First-principles data

Within rev-vdW-DF2, N$_2$H$_4$ on Cp-precovered Rh(211) (1.7 Cp/nm²) (1.78 nm² cell) (remark: this method missed its lab check on clean surfaces; the search may have missed a lower arrangement of the layer) is found to have a surface binding energy of the adsorbate, E$_b$ (negative if bound) of -1.46 eV.

Within HSE06-D3//r²SCAN+rVV10, ZrCl$_4$ on clean InAs(110) (coverage 0.64 per nm², intact) (remark: the same calculation in r2SCAN+rVV10 missed its lab check) is found to have an adsorption energy, negative when adsorption is favourable of -1.60 eV.

ZnEt2 adsorbed on fluorinated rutile SnO2(110), with 4.7 terminal F and 4.7 bridging F per nm² (coverage 0.78 per nm², intact) was studied in rev-vdW-DF2//r²SCAN+rVV10 (remark: not checked against measurements; its spin isn't that in which it was relaxed; the gap nearly closes, so it's sensitive to the cell and method; depends on the slab's thickness; at best metastable, as a reacted form is lower in r2SCAN+rVV10), where its adsorption energy, negative when adsorption is favourable equals -1.81 eV.

Within optB88-vdW//rev-vdW-DF2, TiCpCl3 adsorbed on Si/Ti-terminated C54-TiSi2(131) (axes a < b < c) (remark: the same calculation in rev-vdW-DF2 missed its lab check; some starts fell apart, so it may be short-lived) is found to have a surface binding energy of the adsorbate, E$_b$ (negative if bound) of -2.86 eV and a reaction energy to form it from solid titanium and gaseous CH$_4$, HCl and H$_2$ of -1.96 eV.

N$_2$ on the Ge(100)-(2×1):Cl surface, one Cl on every dimer atom (coverage 0.78 per nm², intact) was studied in rev-vdW-DF2//r²SCAN+rVV10 (remark: not checked against measurements), where its adsorption energy, negative when adsorption is favourable equals -0.08 eV.

SiCl$_2$I$_2$ on Si-terminated HfSi(210) (b < c < a setting) was studied in rev-vdW-DF2 (remark: this method missed its lab check; a pose with a barely broken bond is lower; some starts fell apart, so it may be short-lived), where its surface binding energy of the adsorbate, E$_b$ (negative if bound) equals -2.32 eV and its formation energy relative to HCl(g), SiH$_4$(g), HI(g) and H$_2$(g) equals -5.18 eV.

SiH2(NHtBu)2 adsorbed on bare bixbyite Y2O3(111) (coverage 0.52 per nm², intact) was studied in RPBE-D3//r²SCAN+rVV10 (remark: not checked against measurements), where its adsorption energy, negative when adsorption is favourable equals -2.05 eV.

Within ωB97M-V//r²SCAN+rVV10, Sn(NMe2)4 adsorbed on GaN(0001), with NH2 on three in four of the top Ga atoms and NH3 on the rest (coverage 0.95 per nm², intact) (remark: not checked against measurements; the slab has an unscreened polarization field) is found to have an adsorption energy, negative when adsorption is favourable of -0.79 eV.